{"compound": "triclinic MgCaP2Te3Se3", "space_group": "P1", "method": "MACE-MPA-0+D3(BJ) (machine-learned potential)", "compression modulus [GPa]": 22}